Simulation summary

r²SCAN run on CaC2-type BaO2, -2% [100] uniaxial strain finished: energy relative to the unstrained cell = 2.290 meV/atom, uniaxial stress, positive in tension = -2.034 GPa
GGA-PBEsol run on Be2Cd2S3Se in R3m, -1.5% [1-100] uniaxial strain finished: energy relative to the unstrained cell = 0.997 meV/atom, uniaxial stress, positive in tension = -1.067 GPa
GGA-PBEsol run on Ba2MgS2Br2 in I4/mmm, +2% biaxial strain in the (100) plane finished: energy relative to the unstrained cell = 5.414 meV/atom, mean in-plane stress, positive in tension = 1.466 GPa
GGA-PBEsol run on Pb3Mg2 in R-3m, shear strain of +3.6% between the [0001] and [11-20] directions finished: energy relative to the unstrained cell = -0.193 meV/atom, shear stress = 0.026 GPa
GGA-PBEsol run on Fr2AsOCl4F in I4mm, -0.8% [001] uniaxial strain (remark: doubtful: the cell isn't fully relaxed) finished: energy relative to the unstrained cell = 0.150 meV/atom, uniaxial stress, positive in tension = -0.234 GPa
WC run on Al2Tl2SSe3 in P3m1, -1% biaxial strain in the (0001) plane finished: energy relative to the unstrained cell = 1.789 meV/atom, mean in-plane stress, positive in tension = -1.202 GPa
r²SCAN run on Cs2P2SO5 in Imm2, +1% biaxial strain in the (001) plane finished: energy relative to the unstrained cell = 0.470 meV/atom, mean in-plane stress, positive in tension = 0.319 GPa
r²SCAN run on Pb3CdTe4 in Pmmm, +1% biaxial strain in the (001) plane finished: energy relative to the unstrained cell = 1.735 meV/atom, mean in-plane stress, positive in tension = 0.824 GPa